crystal  symmetry  system  functional  remark  result
W (110), bare  -  reaction BuNH2 → C4H10N* + H* (by N-H scission; BuNH2 = butylamine), supercell area 1.13 nm², p_gas = 10 Pa  transition-state theory on optB88-vdW//r2SCAN+rVV10  r2SCAN+rVV10 missed its lab check on sticking probabilities; with estimated vibrations  log10 of the rate constant of the reaction from the adsorbed state in s⁻¹ (250 °C) 4.6
amorphous 2:2:1 indium-gallium-zinc oxide  -  Ga atom (with a share of the trapped electrons; neighbours O at 1.83, 1.92 and 1.93 Å; nearest metal In at 2.58 Å; 2.47 Å from the defect) at interstitial H (charge -1; as a hydroxyl; nearest metals Zn at 2.4 Å, Ga at 2.5 Å, In at 2.5 Å, In at 3.0 Å and Ga at 3.2 Å)  r²SCAN  not checked against measurements; a learned potential made the glass; it may ionize in a larger cell; metals trap two of the electrons, and in HSE06 such forms are almost never as stable as charge +1; without the cell's charged background, about 0.2 eV higher per unit of positive charge; with the core hole its sign may differ  initial-state Ga 1s binding-energy shift (relative to its element's mean in the defect-free film) 0.00 eV; initial-state Ga 1s binding-energy shift (relative to the same atom without the defect) 0.03 eV
gaseous LuOF⁻  -  doublet, anion of: fluorooxolutetium  ωB97X-D3(BJ)  -  zero-point energy 0.087 eV
Si occupying W sites at the coincidence-lattice interface of tetragonal WSi2(110) against Ta-terminated TaN(0001) (WC structure)  -  one antisite in an interface area of 0.71 nm², surface-cell ratio 4:9, relative rotation 0.2°, mismatch accommodated in TaN (3.1%, 2.3%)  r²SCAN  not checked against measurements; an idealized interface, with no sites tried inside the TaN; the host has moments that may be an artifact; the conductor would break within itself first  free-surface segregation energy from a substitutional site in bulk WSi2 (negative if bound) (antisite atom on the TaN fracture surface) -5.46 eV
reaction Co(SiH3)(CO)(g) → Co(CO)(g) + SiH3(g)  -  -  B2GP-PLYP-D3(BJ)//ωB97X-D3(BJ)  not checked against measurements  bond dissociation energy at 0 K 2.91 eV
surface step cyclo[CH(SiI3)CHCHCHCH]* → (Cp)* + SiI3* on the Si-terminated C54-TiSi2(111) surface  -  -  rev-vdW-DF2  this method missed its lab check; a lower path, on which other bonds change too, may exist  activation barrier from the adsorbed reactant 0.80 eV; energy of the transition state relative to the gas-phase reactant -0.18 eV
gas-phase ligand exchange WOCl4 + Al(N(CH3)2)3 → WO(N(CH3)2)Cl3 + Al(N(CH3)2)2Cl  -  -  ωB97M-V//ωB97X-D3(BJ)  not checked against measurements  reaction enthalpy at 298 K -110.3 kJ/mol; Gibbs energy of reaction at 100 °C and 1 bar -121.0 kJ/mol; Gibbs energy of reaction at 200 °C and 1 bar -123.5 kJ/mol; Gibbs energy of reaction at 300 °C and 1 bar -125.9 kJ/mol; Gibbs energy of reaction at 400 °C and 1 bar -128.3 kJ/mol
[In(CN)(H2O)6]²⁺ dissolved in water  -  pentagonal bipyramidal, singlet, ligand bound by 1 C; ligand, in any protonation state: cyanide  ωB97M-V/SMD//B3LYP-D4 with no outer waters  -  Wiberg bond order from In to the ligand's C 0.65; lowest Wiberg bond order from In to water 0.24; highest Wiberg bond order from In to water 0.32
amorphous Si3N4 surface with 4.3 NH2 nm⁻² and 4.3 NH nm⁻²  -  Mo(CO)6 adsorbed on a full inhibitor layer of CF3COOH (bound by CF3COOH + NH2* → C2O2F3* + NH3; 3.4 per nm²), supercell area 1.16 nm², p_gas = 10 Pa  transition-state theory on r2SCAN+rVV10  not checked against measurements; one patch of a glass that a learned potential made; the slab has a lower form; with estimated vibrations  log10 of the equilibrium fractional coverage by the intact molecule, ignoring reactions (250 °C) -6.7
gaseous SF4  -  name: sulfur tetrafluoride  binary-encounter-Bethe (BEB) theory on Hartree-Fock orbitals with an ωB97M-V threshold  not checked against measurements  total electron-impact ionization cross section at 200 eV 5.78 Å²; total electron-impact ionization cross section at 500 eV 3.90 Å²; total electron-impact ionization cross section at 1000 eV 2.50 Å²
hydrogenated amorphous SiC with 42 atomic percent hydrogen (simulated as Si40C44H60)  -  one CO molecule, at the transition state in the bottleneck of one simulation cell, centered 1.23 Å from the nearest atom of the unperturbed glass, shortest contact C···H 1.87 Å  r2SCAN+rVV10  the glass is a bond-switching model; for the intact gas, which may also react with the glass  Bader charge of the molecule -0.10 e; bond length in the molecule 1.146 Å; largest displacement of an atom of the glass 1.33 Å; strain energy of the glass 0.39 eV
InP  -  Ta(i) center  HSE06  a lower state may be missing; spin-orbit coupling matters here, and is left out; less sure for a partly filled d or f shell; a charge may not be stable; an unsure finite-size correction; this method missed its lab check  transition level above valence band (+5/+4) 0.22 eV; transition level below conduction band (+5/+4) 1.20 eV
ZnMe2 adsorbed on bare cubic TaN(100), distorted  -  undissociated, 0.65 molecules/nm²  rev-vdW-DF2  the thin slab distorts; the surface is metastable, as it has a lower form  shortest bond from adsorbate Zn to surface N 2.06 Å
4H-SiC  -  (Sc(Si)–H(i)) defect complex, 4H polytype, charge 0, Cs symmetry, local vibrational mode: the 3rd highest of 4, a bend or wag of H across its bond to C  HSE06 at r2SCAN's lattice  may lie within the host's longitudinal optical band  harmonic wavenumber 994 cm-1
alpha-quartz SiO2  P3_221  (Al(Si)–F(O)) defect complex, charge -1, spin 1/2, about C1 symmetry, nucleus: O with 2 Si at 1.61 to 1.65 Å, 1.65 Å from the atom with the most spin  HSE06  this charge is never the stable one  isotropic ¹⁷O hyperfine coupling a -83.1 MHz; axial ¹⁷O hyperfine coupling b (A∥ = a + 2b) -16.9 MHz; quadrupole coupling eQVzz/h of ¹⁷O -4.50 MHz; field-gradient asymmetry η 0.50; net spin on the atom (in its Voronoi cell) 0.107 electrons; net s spin on the atom (in its PAW sphere) 0.009 electrons
ferroelectric LiNbO3  -  Zn(Li) center, μ_i = μ_i(pure element) for every species  rev-vdW-DF2 with HSE06 band edges  not checked against measurements  formation energy with Fermi level in mid gap 1.12 eV; most stable charge with Fermi level in mid gap 1 e
SiHCl adsorbed on Rh(211)  -  -  rev-vdW-DF2  this method missed its lab check; some starts fell apart, so it may be short-lived  formation energy (against SiH4(g), HCl(g) and H2(g)) -2.99 eV
wurtzite AlN  P63mc  B on Al's site next to C on N's site, in its lowest form at each charge  DD-r2SCAN  not checked against measurements  transition level above valence band (0/-1) 2.55 eV; pressure coefficient of the transition level's height above the valence band (0/-1) 4 meV/GPa; pressure coefficient of the transition level's depth below the conduction band (0/-1) 40 meV/GPa
fluorinated β-Ga2O3(010) with 11.6 F/nm²  -  reaction GaCl3* → Ga vacancy + GaCl3(g) at a top Ga atom (originally bonded to 3 F and 2 O), 1.37 nm² slab cell  HSE06-D3(BJ)//r2SCAN+rVV10  not checked against measurements; a state may be metastable; the surface is metastable, as it has a lower form  desorption energy of the etch product 3.44 eV
solid Mo(C11H11)(allyl)(CO)2 (C11H11 has SMILES Cc1ccc(C)[c-]2cccc12)  -  molecular crystal, space group P21/c, 4 formula units per primitive cell  rev-vdW-DF2  -  mean Mo-C bond length 2.265 Å; shortest intermolecular C-H contact 2.51 Å; shortest intermolecular O-H contact 2.31 Å; shortest intermolecular C-C contact 3.36 Å
Cu(100), with half a layer of Cl in fourfold hollows (c(2×2))  -  reaction Cl* + H2 → H* + HCl, in-plane cell area 1.01 nm²  RPBE//r2SCAN+rVV10  not checked against measurements  reaction energy (from the separated reactants to the adsorbed products) 0.54 eV; reaction energy (from the separated reactants to the separated products) 0.42 eV; desorption energy of the gaseous product -0.13 eV
amorphous In-Ga-Zn oxide (In:Ga:Zn = 5:1:3)  -  O atom (neighbours Ga at 1.87 Å (which has 4 O), Zn at 1.88 Å (3 O), Zn at 1.91 Å (4 O); 2.86 Å from the defect) at an O vacancy (charge +2; the missing O was bonded to 2 In and 2 Zn; nearest metals In at 2.4 Å, Zn at 2.5 Å, Zn at 2.5 Å, In at 2.7 Å and Zn at 3.0 Å), 1 eV broadening, energy scale calibrated to ZnO's measured peak  r2SCAN with a full core hole  not checked against measurements; a learned potential made the glass  peak cross-section of the O K-edge absorption (1st of 4 peaks) 0.87 Mb; peak cross-section of the O K-edge absorption (2nd of 4 peaks) 0.85 Mb; peak cross-section of the O K-edge absorption (3rd of 4 peaks) 0.55 Mb; peak cross-section of the O K-edge absorption (4th of 4 peaks) 0.43 Mb
reaction CuCl* → Cu* + Cl* on Al-terminated θ-CuAl2(001) precovered with 3.4 CH3CH(CH2)CH3 per nm²  -  slab cell with a surface area of 1.46 nm²  harmonic transition-state theory on r2SCAN+rVV10//rev-vdW-DF2  the same calculation in rev-vdW-DF2 missed its lab check on clean surfaces' barriers; the surface itself rearranges; the layer rearranges into a higher form than its reference, and a lower one may exist; no saddle, as the path falls straight to the products  log10 of the forward rate constant in s⁻¹ (200 °C) 10.7; log10 of the forward rate constant in s⁻¹ (300 °C) 11.0; log10 of the forward rate constant in s⁻¹ (400 °C) 11.1; log10 of the backward rate constant in s⁻¹ (300 °C, per site at unit coverages) 5.6; log10 of the reaction probability per collision from the gas (300 °C, if the layer doesn't block it) 0.0
the gas-phase addition Ta((CH3)3CN)(N(CH3)2)3 + H2 → TaH((CH3)3CNH)(N(CH3)2)3  -  -  PW6B95-D3(BJ)//ωB97X-D3(BJ)  not checked against measurements  activation enthalpy at 298 K (from separated reactants, singlet path) 116.6 kJ/mol